Simulation summary

| formula | system | theory | remark | result |
|---|---|---|---|---|
| α-cristobalite SiO2(101) with 4.9 NH2 per nm² | reaction N-H* + HfCp(NMe2)3 → N-Hf(C5H5)(NMe2)2* + HNMe2 (HfCp(NMe2)3 = (cyclopentadienyl)tris(dimethylamido)hafnium), 1.63 nm² cell, gas at 10 Pa | transition-state theory on optB88-vdW//r2SCAN+rVV10 | r2SCAN+rVV10 missed its lab check on sticking probabilities; the slab has a lower form; the surface is metastable, as it has a lower form | Arrhenius activation energy of the reaction from the adsorbed state (250 °C) 0.51 eV; log10 of the rate constant of the reaction from the adsorbed state in s⁻¹ (250 °C) 5.8; log10 of the reverse rate constant in s⁻¹ (250 °C) 9.7; log10 of the reaction probability per collision (250 °C) -3.7 |
| clean tungsten (110) surface | SiH3(NSi2H6) adsorbed on a full inhibitor layer of aniline (bound by aniline → C6H6N* + ½ H2; 2.7 per nm²), 1.48 nm² surface unit cell, gas-phase pressure of 10 Pa | transition-state theory on optB88-vdW//r2SCAN+rVV10 | not checked against measurements; it binds more strongly between the inhibitors; with estimated vibrations | log10 of the equilibrium fractional coverage by the intact molecule, ignoring reactions (250 °C) -5.2 |
| amorphous HfO2 with 6.7 OH/nm² | reaction O-H* + HfCp(NMe2)3 → O-Hf(C5H5)(NMe2)2* + HNMe2 (HfCp(NMe2)3 = (cyclopentadienyl)tris(dimethylamido)hafnium) at a full inhibitor layer of trimethoxy(phenyl)silane (bound by SiPh(OMe)3 + H* → SiC8H11O2* + CH4O; 2.5 per nm²), less one molecule per cell,, 1.19 nm² surface unit cell, gas-phase pressure of 10 Pa | transition-state theory on r2SCAN+rVV10 | not checked against measurements; a surface atom is drawn up, over an unknown barrier; an unconfirmed saddle; one patch of a glass that a learned potential made; the reference layer relaxed to a lower form; the top may be a constrained point on the way into the layer; with estimated vibrations | Arrhenius activation energy of the reaction from the adsorbed state (250 °C) 1.33 eV; log10 of the prefactor of the reaction from the adsorbed state in s⁻¹ (250 °C) 10.7; log10 of the rate constant of the reaction from the adsorbed state in s⁻¹ (250 °C) -2.1; log10 of the reverse rate constant in s⁻¹ (250 °C) 7.5; log10 of the reaction probability per collision (250 °C) -11.8 |
| bare TiN(100) | reaction [C2H5S]* + MoCl5 → Cl* + [C2H5S]MoCl4* at a full inhibitor layer of diethyl disulfide (bound by Et2S2 → 2 C2H5S*; 2.8 per nm²), less one molecule per cell,, 1.78 nm² cell | r2SCAN+rVV10 | not checked against measurements | reaction energy (from the separated reactants to the separated products) -0.69 eV |
| clean ruthenium (0001) surface | bis(diethylamino)silane adsorbed on a full inhibitor layer of butanethiol (bound by BuSH → C4H9S* + ½ H2; 5.7 per nm²), less one molecule per cell,, 1.57 nm² supercell | r2SCAN+rVV10 | not checked against measurements | molecular adsorption energy (negative if bound) -0.63 eV |
| clean copper (110) surface | reaction MoO2Cl2 → MoO2Cl* + Cl* at a full inhibitor layer of butanethiol (bound by BuSH → C4H9S* + ½ H2; 5.6 per nm²), 1.08 nm² supercell | r2SCAN+rVV10 | not checked against measurements; the inhibitors move aside, over an unknown barrier; the top may be a constrained point on the way into the layer | transition-state energy (relative to the separated reactants) 1.09 eV |